Simulation summary

Q: What does LDA give for MgZn2InGaO6 (Pm, No. 6)?
A: The electron effective mass is 0.21 m₀.

Task: estimate the HSE06+D3(BJ) result for Cu2HfSe3 (P2_1/m, No. 11).
Answer: electron effective mass 0.50 m₀